| Compound | Case | Functional | Remark | Infrared intensity (per cell, field normal to the surface) [km/mol] |
|---|---|---|---|---|
| (101)-oriented alpha-cristobalite SiO2 with 4.9 Q3 Si-OH surface sites per nm² | band of the Hf-O stretch of OH bonded to Hf (mixed with the bend of OH bonded to Hf; the 3rd highest in wavenumber of 3 such; 2 modes per cell) at the reacting site before the step Hf-O-H* + SiH(NMe2)3 → Hf-O-SiH(NMe2)2* + HNMe2 (earlier: HfCl4 binds at O-H and loses Cl as HCl, then H2O replaces the grafted group's Cl with OH, releasing HCl (three times)), cell covering 1.6 square nanometres | rev-vdW-DF2 | not checked against measurements | 6.2 |
| otherwise H-terminated Si(110) | band of the Si-H stretch of SiH3 bonded to Ge (one mode per cell) at the reacting site after the step Si2H6(g) → SiH3* + SiH3* (at two bonded surface atoms (bare Si and bare Ge)), cell covering 1.3 square nanometres | rev-vdW-DF2 | not checked against measurements; the product may have lower forms | 0.0 |